non-crystalline La₂O₃, reaction La-O + HCl → La-Cl + H-O of one molecule with one La-O bond, at one 2.78 Å bond picked for a low transition state and for a low product, with the attacked La bonded to 7 O, and the leaving O to 4 La at angles of 83°, 103° and 163° to the bond / r2SCAN+rVV10 (remark: a learned potential made the glass; other bonds change too; the molecule falls apart with no barrier; counted from a lower form of the glass) / zero-point vibrational energy correction to the reaction energy (isolated molecule and bare glass as reactants): 0.16 eV
oxidative attack of HO₂⁻ on the Si–Si bond of the SiH₂(SiH₃)–SiH₃ cluster model of Si in water, 1 further explicit water, etchant at 1 mol/L, an alternative to the lowest path found, multistep oxidation / PBE0-D3(BJ)/SMD//B3LYP-D4 (remark: this method missed its lab check; with so few waters the barrier may be far off) / Gibbs free energy barrier at 25 °C (largest rise from the reactants or any preceding minimum): 36.8 kJ mol⁻¹
solid Fe(C6H8P)(C5H5) (C6H8P has SMILES PCc1cc[cH-]c1), molecular crystal, space group P21/c, 4 formula units per primitive cell / rev-vdW-DF2 (remark: this method missed its lab check on differences between like compounds; probably too high, as the crystal has no thermal expansion or disorder) / molar entropy of sublimation at T = 298 K and p = 1 bar: 203 J/(mol K)
the reaction CH3CHC* → CH2CHC* + H* on Mo/Si-terminated tetragonal MoSi2(110) / harmonic transition-state theory on optB88-vdW//rev-vdW-DF2 (remark: the same calculation in rev-vdW-DF2 missed its lab check on barriers) / log10(kf/s⁻¹) at 200 °C: 4.8 / log10(kf/s⁻¹) at 300 °C: 6.1 / log10(kf/s⁻¹) at 400 °C: 7.0 / log10 kb (s⁻¹ per site, unit coverages) at 300 °C: 6.5
an O vacancy with added F near the interface of SiO2 on the polar faces of 4H-SiC, 0.7 Å into the amorphous SiO2 from interface 2, the C face, (000-1), of 4H-SiC against SiO2 / HISS (remark: one site in one model; its depth differs with its charge; not checked against measurements) / passivation reaction energy referenced to F₂ molecules, with the Fermi level at midgap of 4H-SiC (negative = exothermic): -4.22 eV / passivation energy ΔE_pass with HF as precursor and 1/2 H₂ as by-product (negative = exothermic), EF at midgap of 4H-SiC: -1.18 eV
isolated Ni adatom on a freestanding 2H-phase WSe₂ monolayer biaxially stretched by 4% / r2SCAN+rVV10+SOC (remark: the same atoms are lower as another defect; such values missed their lab check) / (+/0) CTL above the VBM: -0.25 eV / (+/0) CTL below the CBM: 1.21 eV / (+1/0) charge transition level relative to the vacuum level: -5.51 eV
AlH(CH₃)₂ on Al/Ir-terminated IrAl(110) with 2.9 preadsorbed PF₃ per nm², 1.02 nm² cell / rev-vdW-DF2 (remark: a bond is so stretched that an adsorbate may be little more than its pieces) / nearest surface Ir distance from adsorbate Al: 2.52 Å / d_min(Al_ads-Al_surf): 3.04 Å / nearest surface Ir distance from adsorbate H: 1.64 Å / Al–C bond length in the adsorbate: 1.97 Å
bare α-Al2O3(1-102), ordered monolayer of the sulfonic acid C4H10O3S (R-SO3H → RSO3* + H*, R = butyl, H* on a surface anion) / optB88-vdW on rev-vdW-DF2 geometries (remark: this kind of calculation missed its lab check) / packing density with the lower energy per molecule (2.74 vs. 4.11): 4.11 molecules/nm²
4H-CSi, substitutional aluminum on the carbon site (AlC), 4H polytype, hexagonal (h) C site, charge +3, 2 unpaired electrons, Al relaxed off the site, like an interstitial beside a vacancy, no free-carrier scattering, averaged over directions / HSE06 (partly with r2SCAN force constants) + T-matrix and Boltzmann transport (remark: the same calculation in r2SCAN missed its lab check on dopants that give free carriers; the defect's scattering is probably a little low; leaves out scattering by the defect's spin or reorientation; rough, as it's largely extrapolated to long waves; from a small supercell, whose images affect the defect strongly) / lattice thermal conductivity κL (300 K, 1e21 defects/cm³): 66.5 W/m-K
amorphous In-Ga-Zn-O (In:Ga:Zn = 5:1:6), O atom (bonded to 4 Zn; 2.63 Å from the defect) at interstitial H (charge -1; as H on metal; nearest metals Zn at 1.7 Å, Zn at 1.9 Å, In at 2.3 Å, Zn at 2.5 Å and Zn at 3.1 Å) / r²SCAN (remark: such values missed their lab check; a learned potential made the glass; usually not the lowest form at this charge; includes a lasting rearrangement of the glass) / ¹⁷O quadrupole coupling constant (C_Q): 1.86 MHz / quadrupole asymmetry parameter η: 0.41
amorphous Si₂N₂O with NH₂, OH and NH surface densities of 1.7, 3.4 and 3.4 nm⁻², respectively, etch step (*N)(*O)2SiF + HF(g) + NH3(g) → (*N)(*O)SiF2 + *OH + NH3(g) (HF breaking the Si-O back bond, with NH3 as the proton's relay), at the Si that starts bonded to F at 1.59, O at 1.62, O at 1.62 and N at 1.70 Å, whose 1.62 Å bond breaks, 1.18 nm² cell / r2SCAN+rVV10 (remark: one patch of a glass that a learned potential made; one site of one small amorphous model; the saddle covers only a later part of the step; the surface is metastable, as it has a lower form) / ZPE correction to the transition-state energy relative to the separated reactants: 0.19 eV
bare NiSi(010), in the setting Pnma, whose b is the shortest axis, O atom (bonded to H and C, and to Si of the surface) of intact adsorbed tBuOH, coverage 0.89 per nm² / r2SCAN+rVV10 (remark: the thin slab distorts; the surface is metastable, as it has a lower form) / length of the O–H bond: 1.00 Å / length of the O–C bond: 1.52 Å / O–Si(surf) bond length: 1.83 Å / height above the topmost non-hydrogen atom of the adsorbate-free surface: 1.6 Å
AsGa, tantalum interstitial (Taᵢ), charge +2, 3 unpaired electrons / r2SCAN + T-matrix (remark: not checked against measurements; the defect's scattering is probably a little low; a charged defect's resonance can depend on the cell's size; leaves out scattering by the defect's spin or reorientation) / lowest phonon scattering resonance frequency (sharp or broad) from phase-shift analysis: 3.1 THz
amorphous In-Ga-Zn oxide (In:Ga:Zn = 1:4:1), O atom (bonded to 1 In and 2 Ga; 2.67 Å from the defect) at an O vacancy holding one H (charge -1; as H on metal; the missing O was bonded to 3 Ga; nearest metals Ga at 1.6 Å, Ga at 1.7 Å, Ga at 2.1 Å, Ga at 3.4 Å and Ga at 3.5 Å) / LAK on r2SCAN geometries (remark: such values missed their lab check; a learned potential made the glass; metals trap two of the electrons, and in HSE06 such forms are almost never as stable as charge +1) / ¹⁷O quadrupole coupling constant (C_Q): 4.34 MHz
rs-ZnO with 25 cation% Na and 25 cation% Al, stress-free, one quasi-random Zn24Na12Al12O48 cell / HSE06 on r2SCAN+rVV10 geometries (remark: the same calculation in r2SCAN+rVV10 missed its lab check) / relative energy with respect to the wurtzite phase: 37.8 meV per formula unit
zinc-blende SZn (F-43m), substitutional nitrogen on the sulfur site (NS), net spin 1 μB at charge 0 and 0 μB at charge -1 / HISS / mass-weighted lattice relaxation ΔQ between the 0 and -1 charge states: 7.33 amu^½ Å / maximum displacement of any atom between the q = 0 and q = -1 geometries: 0.80 Å